First-principles data

| Crystal | Case | Functional | Remark | log₁₀ of the net reaction rate per surface site (s⁻¹) at 150 °C, side reactions ignored | log₁₀ of the net reaction rate per surface site (s⁻¹) at 250 °C, side reactions ignored | log₁₀ of the net reaction rate per surface site (s⁻¹) at 350 °C, side reactions ignored |
|---|---|---|---|---|---|---|
| a-HfO2 with an OH site density of 6.7 sites/nm² | reaction [C5H7O2]* + HfCl4 → Cl* + [C5H7O2]HfCl3* at a full inhibitor layer of acetylacetone (enol) (bound by Hacac + OH* → C5H7O2* + H2O; 3.3 per nm²), in-plane cell area 1.19 nm², pressure of the gas 10 Pa | transition-state theory on rev-vdW-DF2//r2SCAN+rVV10 | not checked against measurements; from a constrained structure, not a true saddle; in the adsorbed product the ligand only bridges to the surface; one patch of a glass that a learned potential made; the product can fall back, so it assumes a further step that takes 1 s; the top may be a constrained point on the way into the layer; with estimated vibrations | 2.5 | 1.1 | -1.2 |